Q: What does r2SCAN+rVV10 with HSE06 band edges give for Li on Ga's site in GaAlSb2 [P-4m2] (an ordered alloy) (remark: a further charge may be stable)?
A: The most positive stable charge state is 0.00 e and the lowest stable charge state is -2 e.

Task: estimate the r2SCAN with HSE06 band edges result for Si on Ga's site in luzonite Ga3AlAs4 [P-43m] (an ordered alloy) (remark: this method missed its lab check).
Answer: most positive stable charge state 1 e and lowest stable charge state 0.00 e

Task: estimate the DD-RSH-CAM result for As on Se's site in rhombohedral Bi2Se3 [R-3m] (on the 6c site with 3 Bi neighbours at a mean 2.85 Å) (remark: a further charge may be stable; a charge may not be stable; this method missed its lab check).
Answer: most positive stable charge state 5 e and lowest stable charge state -1 e

Q: What does HSE give for a substitutional Ti atom (Ti_Si) in diamond cubic Si (remark: this method missed its lab check)?
A: The most positive stable charge state is 0.00 e and the lowest stable charge state is -1 e.